DFT results

According to r2SCAN with a full core hole, an O atom (neighbours In at 2.06 Å (which has 5 O), In at 2.07 Å (6 O), In at 2.14 Å (6 O)) in amorphous phase of In-Ga-Zn-O with 3:2:1 cation stoichiometry (defect-free, quenched sample 5, 1 eV broadening, energy scale calibrated to ZnO's measured peak) (remark: such values missed their lab check; a learned potential made the glass) has an O K-edge absorption threshold (taken at a cross-section of 0.25 Mb) of 531.39 eV, a center of gravity of the O K-edge absorption from 528 to 548 eV of 538.43 eV, an O K-edge XANES peak energy (peak 1 of 2) of 532.9 eV and an E<sub>peak</sub> (O K-edge XAS, 2nd of 2 peaks) of 537.8 eV.

According to LAK with a full core hole on r2SCAN geometries, an O atom (neighbours Zn at 1.89 Å (which has 4 O), Zn at 1.92 Å (4 O), In at 2.03 Å (6 O)) in amorphous InGaZnO4 of low density (4.75 g/cm³) (defect-free, quenched sample 7, 1 eV broadening, energy scale calibrated to ZnO's measured peak) (remark: such values missed their lab check; a learned potential made the glass) has an O K-edge absorption threshold (taken at a cross-section of 0.25 Mb) of 531.36 eV, a center of gravity of the O K-edge absorption from 528 to 548 eV of 538.44 eV, an O K-edge XANES peak energy (peak 1 of 2) of 535.2 eV and an E<sub>peak</sub> (O K-edge XAS, 2nd of 2 peaks) of 546.0 eV.

According to r2SCAN with half a core hole, an O atom (of a hydroxyl; neighbours Zn at 1.93 Å (which has 4 O), Zn at 2.01 Å (4 O); H at 0.970 Å; 0.97 Å from the defect) at interstitial H (charge +1; as a hydroxyl; nearest metals Zn at 2.5 Å, Zn at 2.7 Å, Zn at 2.8 Å, Ga at 2.8 Å and Ga at 3.1 Å) in gallium zinc oxide (amorphous, 1 Ga per 2 Zn) (1 eV broadening, energy scale calibrated to ZnO's measured peak) (remark: such values missed their lab check; a learned potential made the glass; includes a lasting rearrangement of the glass) has an O K-edge absorption threshold (taken at a cross-section of 0.25 Mb) of 533.50 eV, a center of gravity of the O K-edge absorption from 528 to 548 eV of 540.11 eV, an O K-edge XANES peak energy (peak 1 of 2) of 539.9 eV and an E<sub>peak</sub> (O K-edge XAS, 2nd of 2 peaks) of 543.9 eV.

According to LAK with a full core hole on r2SCAN geometries, an O atom (neighbours Zn at 2.01 Å (which has 4 O), Zn at 2.09 Å (5 O), In at 2.16 Å (6 O), In at 2.30 Å (6 O)) in amorphous phase of In-Ga-Zn-O with 2:1:3 cation stoichiometry (defect-free, quenched sample 1, 1 eV broadening, energy scale calibrated to ZnO's measured peak) (remark: such values missed their lab check; a learned potential made the glass) has an O K-edge absorption threshold (taken at a cross-section of 0.25 Mb) of 531.76 eV, a center of gravity of the O K-edge absorption from 528 to 548 eV of 537.87 eV, an O K-edge XANES peak energy (peak 1 of 2) of 534.0 eV and an E<sub>peak</sub> (O K-edge XAS, 2nd of 2 peaks) of 537.5 eV.

According to r2SCAN with a full core hole, the mean spectrum of 8 random O atoms in amorphous phase of In-Ga-Zn-O with 3:1:2 cation stoichiometry (defect-free, quenched sample 7, 1 eV broadening, energy scale calibrated to ZnO's measured peak) (remark: such values missed their lab check; a learned potential made the glass) has an O K-edge absorption threshold (taken at a cross-section of 0.25 Mb) of 531.63 eV, a center of gravity of the O K-edge absorption from 528 to 548 eV of 538.41 eV, an O K-edge XANES peak energy (peak 1 of 2) of 533.6 eV and an E<sub>peak</sub> (O K-edge XAS, 2nd of 2 peaks) of 537.9 eV.